Calculated properties

formula & system & theory & remark & +1/0 trap level above the silicon valence band edge [eV] \\
\hline
interstitial H near the Si(111)/SiO2 interface & on the a-SiO2 side, 3.4 Å from interface 1, bonds: 1 O at charge +1, 1 Si at charge -1 & HISS & one site in one model; one charge is only metastable; its rebonding leaves an atom further out short of a bond; the H stays a proton, with its electrons on the stack's own atoms; the same calculation in HSE06 missed its lab check & 1.81 \\